Calculated properties

amorphous SiO2 film surface with an areal OH density of 4.1/nm², (benzene)(1,3-cyclohexadiene)ruthenium adsorbed on a full inhibitor layer of acetic acid (bound by AcOH + OH* → C2H3O2* + H2O; 3.4 per nm²), at a gas pressure of 10 Pa, in a 1.45 nm² simulation cell / transition-state theory on HSE06-D3(BJ)//r2SCAN+rVV10 (remark: not checked against measurements; one patch of a glass that a learned potential made; the slab has a lower form; with estimated vibrations) / log10 of the equilibrium site occupancy (fraction of sites) by the intact molecule at 250 °C, neglecting reactions -7.3
a-Si3N4 with 4.3 NH2/nm² and 4.3 NH/nm², bis(ethylcyclopentadienyl)ruthenium adsorbed on a full inhibitor layer of benzotriazole (bound by benzotriazole + NH2* → C6H4N3* + NH3; 3.4 per nm²), less one molecule per cell,, at a gas pressure of 10 Pa, in a 1.16 nm² simulation cell / transition-state theory on HSE06-D3(BJ)//r2SCAN+rVV10 (remark: not checked against measurements; one patch of a glass that a learned potential made; the slab has a lower form; with estimated vibrations) / log10 of the equilibrium site occupancy (fraction of sites) by the intact molecule at 250 °C, neglecting reactions -4.4